When an O atom (neighbours Ga at 1.84 Å (which has 4 O), Ga at 1.98 Å (4 O), Ga at 2.12 Å (5 O), Ga at 2.25 Å (5 O); 2.4 Å from the defect) at an O vacancy holding two H (charge 0; as two H on metals; the missing O was bonded to 3 Ga; nearest metals Ga at 1.7 Å, Ga at 1.9 Å, Ga at 2.1 Å, Zn at 2.9 Å and Ga at 3.0 Å) in amorphous Ga-Zn oxide (Ga:Zn = 5:1) is calculated with LAK ΔSCF on r²SCAN geometries (remark: not checked against measurements; a learned potential made the glass), the core-level O 1s binding-energy shift (relative to its element's mean in the defect-free film) is -0.63 eV.
We ran LDA on Ni solute at the fcc Rh Σ3 (111)[11̄0] STGB (coherent twin) (substitutional (Rh replaced), solute loading 3.2 atoms per nm²) (remark: the functionals differ on the solute's moment) and found that its magnetic moment of the Ni solute is 0.00 μB.